Calculated properties

| crystal | system | method | remark | result |
|---|---|---|---|---|
| short-circuited TiN(111)/Hf0.5Zr0.5O2(001)/TiN(111) capacitor with a polar Pca2_1 film and Ti-terminated electrodes | 8 cation planes thick, ordered alloy, rock-salt TiN strained to fit the film, single domain, polarization counted from cubic fluorite, with Sn in place of all the outermost cations at its top interface, polarized away from the top interface | LDA on r2SCAN+rVV10 geometries | not checked against measurements; an interface reacted; the film became distorted at an interface | out-of-plane electric field in the film (negative when opposite to the polarization) -10.6 MV/cm |
| short-circuited TaN(111)/Hf0.5Zr0.5O2(001)/TaN(111) capacitor with a polar Pca2_1 film and Ta-terminated electrodes | monodomain ordered-alloy film 8 cation layers thick, rock-salt TaN strained into registry with it, atomically sharp interfaces, cubic fluorite taken as zero polarization, H added to the top interface at 1/2 per outermost cation, P_up state (toward the top electrode) | LDA on r2SCAN+rVV10 geometries | not checked against measurements; an electrode reconstructed | out-of-plane electric field in the film (negative when opposite to the polarization) 0.2 MV/cm |
| ferroelectric Pca2_1 ZrO2(111) film sandwiched between Ru(0001) electrodes under short-circuit conditions | 10-cation-layer monodomain film, sharp interfaces, hcp Ru electrodes strained to the film lattice, P referenced to cubic fluorite | LDA on r2SCAN+rVV10 geometries | not checked against measurements | out-of-plane electric field in the film (negative when opposite to the polarization) 0.8 MV/cm |
| RuAl(110)/Pca2_1-Hf0.5Zr0.5O2(001)/RuAl(110) heterostructure under short-circuit boundary conditions | 8 cation planes thick, ordered alloy, CsCl-type RuAl strained to fit the film, abrupt single-domain model, polarization counted from cubic fluorite, with 1/2 O removed and 1/2 N added for each outermost cation at its top interface, polarized away from the top interface | LDA on r2SCAN+rVV10 geometries | not checked against measurements | out-of-plane electric field in the film (negative when opposite to the polarization) 0.1 MV/cm |
| ferroelectric Pca2_1 ZrO2(001) film sandwiched between Mo(110) electrodes under short-circuit conditions | 8 cation planes thick, bcc Mo strained to fit the film, abrupt single-domain model, polarization counted from cubic fluorite, with 1 O added for each outermost cation at its top interface, polarized away from the top interface | r2SCAN+rVV10 | not checked against measurements | out-of-plane electric field in the film (negative when opposite to the polarization) -1.7 MV/cm |
| a shorted capacitor of polar (Pca21) ZrO2 (001) between W(110) electrodes | 8 cation planes thick, bcc W strained to fit the film, abrupt single-domain model, polarization counted from cubic fluorite, with 1/2 F added for each outermost cation at its top interface, polarized away from the top interface | PBEsol on r2SCAN+rVV10 geometries | not checked against measurements | out-of-plane electric field in the film (negative when opposite to the polarization) 3.1 MV/cm |
| ferroelectric Pca2_1 Hf0.5Zr0.5O2(001) film sandwiched between W(110) electrodes under short-circuit conditions | 8 cation planes thick, ordered alloy, bcc W strained to fit the film, single domain, polarization counted from cubic fluorite, with Ga in place of all the outermost cations and 1/2 O removed for each outermost cation at its top interface, polarized toward the top interface | LDA on r2SCAN+rVV10 geometries | not checked against measurements; an interface reacted | out-of-plane electric field in the film (negative when opposite to the polarization) 1.8 MV/cm |
| short-circuited TaC(111)/ZrO2(001)/TaC(111) capacitor with a polar Pca2_1 film and C-terminated electrodes | 8 cation monolayers, rocksalt TaC epitaxially strained to the ferroelectric, atomically sharp interfaces, monodomain, P referenced to the Fm-3m fluorite phase | r2SCAN+rVV10 | not checked against measurements; an electrode reconstructed | out-of-plane electric field in the film (negative when opposite to the polarization) 1.9 MV/cm |
| Au(001)/P4mm-PbZr0.5Ti0.5O3(001)/Au(001) junction in short circuit | 17 cation planes, (Zr,Ti)O2 outer planes, ordered alloy, electrodes of fcc Au strained to the film lattice, abrupt interfaces and one polar domain | r2SCAN+rVV10 | not checked against measurements; sensitive to the k-mesh | out-of-plane electric field in the film (negative when opposite to the polarization) -3.6 MV/cm |
| shorted Hf0.5Zr0.5O2-based FeCAP (Pca21 phase, (111) orientation) with Pt(111) electrodes | 6 cation planes thick, ordered alloy, fcc Pt strained to fit the film, abrupt single-domain model, polarization counted from cubic fluorite, with 1/2 O removed and 1/2 N added for each outermost cation at its top interface, polarized toward the top interface | LDA on r2SCAN+rVV10 geometries | not checked against measurements; an electrode reconstructed | out-of-plane electric field in the film (negative when opposite to the polarization) -1.2 MV/cm |
| Ir(001)/P4mm-PbZr0.5Ti0.5O3(001)/Ir(001) junction in short circuit | 17 cation planes, (Zr,Ti)O2 outer planes, ordered alloy, electrodes of fcc Ir strained to the film lattice, abrupt interfaces and one polar domain | TASK on r2SCAN+rVV10 geometries | not checked against measurements; carriers spilled into the film in r2SCAN+rVV10, so barriers and fields reflect a pinned band edge, not the interface | out-of-plane electric field in the film (negative when opposite to the polarization) -4.3 MV/cm |
| a shorted capacitor of monoclinic (P21/c) Hf0.5Zr0.5O2 (001) between O-ended IrO2(100) electrodes | 8 cation planes thick, ordered alloy, clamped to the polar phase's lattice, twofold axis a along the polar phase's long axis, rutile IrO2 strained to fit the film, abrupt single-domain model | TASK on r2SCAN+rVV10 geometries | not checked against measurements | absolute value of the out-of-plane field E_z in the film 1.4 MV/cm |